Calculated properties

## LiBaYTe3 (space group Cmcm)
r2SCAN with the gap of HSE06, with independent particles results
largest principal refractive index in the long-wavelength limit: 2.64
single-oscillator energy E0: 4.5 eV

## Ag2CdGeS4 (space group Pmn21)
r2SCAN+rVV10 with the gap of HSE06, with independent particles results
largest principal refractive index in the long-wavelength limit: 2.49
single-oscillator energy E0: 5.4 eV

## melilite-type MgSr2Ge2O7
r2SCAN with the gap of HSE06, with independent particles results
largest principal refractive index in the long-wavelength limit: 1.71
single-oscillator energy E0: 11.2 eV

## ilmenite SnCdO3
r2SCAN with the gap of HSE06, with independent particles results
largest principal refractive index in the long-wavelength limit: 1.99
single-oscillator energy E0: 8.6 eV